Computed values

Task: estimate the TPSS result for Ga4AlSb5 (space group Cm) (remark: doubtful: the gap is so narrow that the bands may be inverted).
Answer: average electron effective mass 0.02 m₀

Task: estimate the rSCAN result for Al4As5In2Sb (space group P3m1, No. 156) ((0001) biaxial strain, ε = +1%).
Answer: average electron effective mass 0.10 m₀

Task: estimate the r2SCAN result for C2SiTi (space group P63mc, No. 186).
Answer: average electron effective mass 0.41 m₀

Task: estimate the HSE06+D3(BJ) result for C2H6N4Se2 (space group P21/c) (+1% biaxial strain in the (001) plane).
Answer: average electron effective mass 2.72 m₀

Task: estimate the PBEsol result for HfO10SiZr3 (space group R3m, No. 160).
Answer: average electron effective mass 1.66 m₀

Task: estimate the SOGGA result for BaBiFMg (space group P4/nmm, No. 129).
Answer: average electron effective mass 0.32 m₀

Task: estimate the GLLB-SC result for ilmenite-type MgO3Si.
Answer: average electron effective mass 0.45 m₀

Task: estimate the rev-vdW-DF2 result for B2O9S2 (space group C2, No. 5).
Answer: average electron effective mass 0.68 m₀